Calculated properties

V2B3 (Cmcm) by SCAN (remark: doubtful: it includes the strain energy of another functional's geometry) -> formation enthalpy -0.81 eV/atom; vs experimental value: formation enthalpy -82.5 kcal/mol, or -0.716 eV/atom (298 K)
AgPd8Fe2 (C2/m) by MACE-MPA-0 (machine-learned potential) -> formation enthalpy -0.07 eV/atom
Cr2W4NbZrN4 (I4mm) by r2SCAN -> formation enthalpy -0.56 eV/atom
SnPdSe4 (P2/m) by HSE06+D3(BJ) (remark: doubtful: it includes the strain energy of another functional's geometry) -> formation enthalpy -0.37 eV/atom
GaInAu3Sb (P21/m) by MACE-MPA-0 (machine-learned potential) -> formation enthalpy -0.15 eV/atom
ScY3Te8 (C2) by optPBE-vdW (remark: doubtful: it includes the strain energy of another functional's geometry) -> formation enthalpy -1.16 eV/atom
Mn2Ni12AlCd (I4/mmm) by r2SCAN -> formation enthalpy -0.16 eV/atom
AgScTe2O8 (Cmmm) by MACE-MPA-0 (machine-learned potential) -> formation enthalpy -1.47 eV/atom
Sr4Cd2Bi3Sb (Cm) by r2SCAN -> formation enthalpy -0.92 eV/atom
Al3Sc2YN6 (P2/m) by optB88-vdW (remark: doubtful: it includes the strain energy of another functional's geometry) -> formation enthalpy -1.60 eV/atom
AgRhMg6 (I4/mmm) by r²SCAN+SOC (remark: doubtful: it includes the strain energy of another functional's geometry) -> formation enthalpy -0.20 eV/atom
NbRbAsO5Cl (P4/nmm) by MACE-MPA-0 (machine-learned potential) -> formation enthalpy -2.05 eV/atom
ordered Hf0.5Ti0.5Te2 (P2/m), ultrathin sheet, 1 layer by r2SCAN (remark: doubtful: it includes the strain energy of another functional's geometry) -> formation enthalpy -0.87 eV/atom
NiPdPt2Co2 (P4mm) by PBEsol -> formation enthalpy -0.04 eV/atom
Pt3Cu4 (I4/mmm) by optB88-vdW (remark: doubtful: it includes the strain energy of another functional's geometry) -> formation enthalpy -0.08 eV/atom
Al8Ir2Ge (C2/m) by mBEEF (remark: doubtful: it includes the strain energy of another functional's geometry) -> formation enthalpy -0.53 eV/atom
Al3PtTi2 (P63/mmc) by revTPSS (remark: doubtful) -> formation enthalpy -0.67 eV/atom
In4CuAu (P4/mmm) by WC (remark: doubtful: it includes the strain energy of another functional's geometry) -> formation enthalpy -0.07 eV/atom
CdAg2SiSeTe3 (Cm) by r2SCAN -> formation enthalpy -0.27 eV/atom
In2PAs (P-6m2) by PBEsol+D3(BJ) (remark: doubtful: it includes the strain energy of another functional's geometry) -> formation enthalpy 0.02 eV/atom
Sn2MgO3 (C2/m) by PBEsol -> formation enthalpy -1.67 eV/atom
EuSe2 (Immm) by r2SCAN (remark: doubtful: it includes the strain energy of another functional's geometry) -> formation enthalpy -1.52 eV/atom
Al2BP2As (I-4m2) by PET-MAD-S 1.6+D3(BJ) (machine-learned potential) -> formation enthalpy -0.33 eV/atom
SrMg6AlIn (P4mm) by PBEsol -> formation enthalpy -0.11 eV/atom